{"formula": "CoLaSi", "case": "(100) thin film, thickness: approx. 8 Å, indexing: ordered cell", "xc": "r2SCAN", "density of states within about 0.2 eV of the Fermi level [states/eV per atom]": 0.475}
{"formula": "Ag3Hg", "sg": "Pm-3m", "case": "(111) surface plane, 4.7 Å thick", "xc": "LDA", "density of states within about 0.2 eV of the Fermi level [states/eV per atom]": 0.399}